DFT results

formula & space group & functional & D_calc [g cm⁻³] & signed distance to the hull of all other phases (positive above) [meV atom⁻¹] & energy of cohesion [eV atom⁻¹] \\
\hline
K3HP2O6F2 & Cc & DFT (r2SCAN) & 2.67 & -5 & 4.63 \\